Computed values

ordered In0.25Al0.75P0.5Sb0.5 (P-4m2, no. 115), on the lattice of InGa3P2Sb2 | DFT-HSE06 | calculated bandgap 1.70 eV
HfZrAs2S2 (Imm2) | DFT-r2SCAN | calculated bandgap 0.00 eV
Sn2Se5 (C2/m) | DFT-HSE06 | calculated bandgap 1.35 eV
D022 TaPt3 (I4/mmm), on the lattice of VPt3 | SCAN+rVV10 | calculated bandgap 0.00 eV
KTlS5 (Cm) | HLE16 | calculated bandgap 1.95 eV
NaIrSSe (R3m, no. 160) | DFT-HSE06 | calculated bandgap 1.81 eV
In6GaAs3Sb4 (Cm), at 4 GPa | HSE03 | calculated bandgap 0.31 eV
hafnium niobium carbide HfNbC (Pmn21, no. 31) | DFT-HSE06 | calculated bandgap 0.00 eV
lanthanum selenide La2Se3 (R-3c, no. 167) | DD-RSH-CAM | calculated bandgap 3.51 eV; vs expt.: La2Se3 (I-43d): band gap 2.3 eV
Zr-Ru-Rh compound Zr2RuRh (Fm-3m, no. 225) | SG4 | calculated bandgap 0.00 eV
pyrochlore Lu2Ti2O7, -0.5% uniaxial strain along [001] | rev-vdW-DF2 | calculated bandgap 2.61 eV
BaSnO3 (C2/m) | GW (G0W0 from r2SCAN) | calculated bandgap 4.00 eV; vs expt.: BaSnO3 (perovskite, Pm-3m): band gap 3.1 eV
copper nickel oxide CuNiO2 (Pmmm, no. 47) | optB88-vdW | calculated bandgap 0.00 eV; vs expt.: CuNiO2 (phase not stated): band gap 2.4 eV (sol-gel film on p-Si)
AgMnInTe3 (P1), -1.5% biaxial strain in the (100) plane | r2SCANh | calculated bandgap 1.41 eV
Be2SnSiAs4 (I-4) | DFT-HSE06 | calculated bandgap 1.31 eV
RbK2YI6 (R-3) | TPSSh | calculated bandgap 4.42 eV